Calculated properties

HgPd2Pt (010) surface [C2/m, #12], 4.4 Å slab
functional: vdW-DF-C09
work function: 4.6 eV

rhombohedral lanthanum gallate [R-3c, #167]
functional: PBE+D3
formation energy: -2.7 eV/atom

TiO2 [P6222], (11-20) surface, 6.7 Å film
functional: HSE06 hybrid DFT
calculated band gap: 4.3 eV
observed: bulk TiO2 (phase not stated): band gap 3.2 eV (bulk)

In2Ag9Au [P4/mmm, #123], Al(In), substituted fraction x = 1/4
functional: AM05
remark: doubtful: it includes the strain energy of another functional's geometry
substitution energy: -0.1 eV

InGaSe2 [P3m1], sheet, 2 layers
functional: DFT-LDA
remark: doubtful
electron affinity: 4.8 eV

AuPt (11-20) surface [P-6m2, #187], 4.2 Å slab
functional: DFT (PBEsol)
density of states within about 0.2 eV of the Fermi level: 1.225 states/eV per atom

Ti3Zr3Pb6O16Cl2 [Cm, #8], mid pair
functional: DFT (PBEsol)
net spin moment of the cell: 1.966 μB
largest spin moment on one atom: 0.525 μB
interaction energy of the pair (negative for attraction): -0.976 eV

WMoPbBaO8 [I-4, #82]
functional: PET-OMAD-S (machine-learned potential)
shear modulus (Hill average): 21.37 GPa
Young's modulus (Hill average): 57.75 GPa
elastic constant C11: 95.72 GPa
elastic constant C12: 63.90 GPa
elastic constant C13: 46.60 GPa
elastic constant C33: 83.71 GPa

AlScGa4Y2N8 [P3m1, #156]
functional: DFT (PBEsol)
hole mass (harmonic mean over directions): 1.069 m_e

Co2B (dicobalt boride) [I4/mcm, #140], C(B), 25% C substitution
functional: DFT (PBE)
lattice constant a: 4.910 Å
lattice constant c: 4.294 Å
mean distance from the doped site to its 10 nearest neighbours: 2.106 Å
change in volume per atom: -0.658 %

InBi2SbTe6, S(Te) (site 2 of 6) in a sheet, substituted fraction x = 1/12
functional: DFT (PBE)
calculated widest gap near the Fermi level: 0.403 eV
calculated gap between filled and empty levels: 0.403 eV

orthorhombic ruthenium diboride (100) surface, 7.1 Å slab
functional: DFT (PBEsol)
work function: 5.0 eV

CrTiC2 [R-3m, #166], Mo(Cr), substituted fraction x = 1/7
functional: MACE-MPA-0 (machine-learned potential)
substitution energy: 0.2 eV

ordered Mg0.8Cd0.2S (100) surface [I-4m2, #119], 6.0 Å slab
functional: DFT (PBEsol)
mean distance to the nearest neighbour: 2.404 Å
distance between the film's outermost nuclei: 4.401 Å
shortest distance between two atoms: 2.365 Å

CoFeCr2O6 [R3, #146]
functional: DFT (PBEsol)
volume: 9 Å³/atom

ordered Sc0.5In0.5N [I41/amd, #141]
functional: optB86b-vdW
remark: doubtful: it includes the strain energy of another functional's geometry
formation energy: -1.0 eV/atom

Ta2O5 (tantalum pentoxide) [Cmmm, #65], (010)-oriented surface, 19.5 Å slab
functional: DFT (PBEsol)
electron affinity: 4.7 eV
observed: Ta2O5 (phase not stated): electron affinity 3.3 eV

Ag3Ni [P4/mmm, #123]
functional: DFT (PBEsol)
lattice constant a: 2.817 Å
lattice constant c: 7.564 Å
density: 10.58 g/cm³
mean distance to the nearest neighbour: 2.677 Å
shortest distance between two atoms: 2.631 Å

ZrTi2N3 [I4/mmm, #139], Sn(Ti), substituted fraction x = 1/10
functional: DFT (PBEsol)
density of states within about 0.4 eV of the Fermi level: 0.378 states/eV per atom

YBiO4 [I41/amd], Lu substituting for Y, 1 in 4
functional: r2SCAN meta-GGA
calculated widest gap near the Fermi level: 2.100 eV
calculated gap between filled and empty levels: 1.316 eV

Au (gold), (111) thin film, approximately 12 Å thick
functional: DFT (PBEsol)
density of states within about 0.2 eV of the Fermi level: 0.307 states/eV per atom

Sc3In5BAl3N12 [P31m, #157]
functional: PET-OMat-S (machine-learned potential)
formation energy: -0.7 eV/atom

AuCsI2Cl [I4/mmm, #139]
functional: DFT (PBEsol)
formation energy: -1.0 eV/atom

ordered Cs0.5Rb0.5I [R-3m, #166]
functional: PBE+D4
hole mass (harmonic mean over directions): 1.287 m_e

PdTiSi2 (100) surface [Pmn21, #31], 3.9 Å slab
functional: DFT (PBE)
mean distance to the nearest neighbour: 2.484 Å
distance between the film's outermost nuclei: 2.362 Å
shortest distance between two atoms: 2.469 Å

NiPtK4 [R-3m, #166]
functional: PET-OMat-S (machine-learned potential)
remark: without LO-TO splitting
highest zone-center phonon: 112 cm-1

AlGaIn2N4 (010) surface [Cm, #8], 5.0 Å slab
functional: DFT (PBE)
ionization potential: 5.2 eV

ordered Mg0.5Zn0.5O [P-6m2, #187], F(O) (next to 3 Mg and 2 Zn), substituted fraction x = 1/16
functional: DFT (PBEsol)
lattice constant a: 3.487 Å
lattice constant c: 4.334 Å
mean distance from the doped site to its 5 nearest neighbours: 2.180 Å
change in volume per atom: 1.954 %

Zn5Cd [P-6m2, #187]
functional: DFT (PBEsol)
density of states within about 0.4 eV of the Fermi level: 0.275 states/eV per atom

ScInS3 (10-10) surface [P63/mmc, #194], 7.2 Å slab
functional: rev-vdW-DF2
ionization potential: 6.3 eV

Rb2TeBr6 (rubidium hexabromotellurate) [Fm-3m, #225]
functional: DFT-LDA
static dielectric constant: 11

GaSb (gallium antimonide) [I-4m2, #119]
functional: PW91
density of states within about 0.4 eV of the Fermi level: 0.414 states/eV per atom